[MACE-MPA-0 (machine-learned potential)] FeCuPd8Pt [Cm]: volume = 14.9 Å³ per atom
[GGA-PBEsol] ordered W0.2Mo0.8Ge2(010) [#69], film 8.2 angstroms in thickness: surface energy = 1.71 J/m²
[PET-OMAD-S (machine-learned potential)] La5YBi2Te4 [#5]: transverse speed of sound in a polycrystal = 1.387 km/s, elastic Debye temperature = 146.1 K
[r²SCAN+SOC] NbW3Mo2 [P4/mmm], (110) surface, 8.9 Å film: density of states within about 0.2 eV of the Fermi level = 0.617 states/eV per atom
[HSE] PtCu2, (001) film, about 11 Å thick, with Fe for the outermost Cu: density of states within about 0.2 eV of the Fermi level = 0.302 states/eV per atom, spin polarisation near the Fermi level = -23.34 %, largest spin moment on one atom = 3.723 μB
[PET-OMAD-S (machine-learned potential)] MgLaPt4Al2 [R-3m], neutral Pt interstitial, 32-atom cell, from the pure elements: formation energy = 0.58 eV
[PBE0-1/3] Zn2STe [P3m1], neutral Te vacancy (site 2 of 4), 48-atom cell: calculated widest gap near the Fermi level = 2.192 eV, calculated gap between filled and empty levels = 2.192 eV; vs observed: undoped ZnS0.5Te0.5 (alloy): band gap = 2.36 eV
[optPBE-vdW] Hf3Ti2Se8Te2, S_Se (site 1 of 8) in a sheet, 1 in every 16 substituted: calculated gap between filled and empty levels = 0.000 eV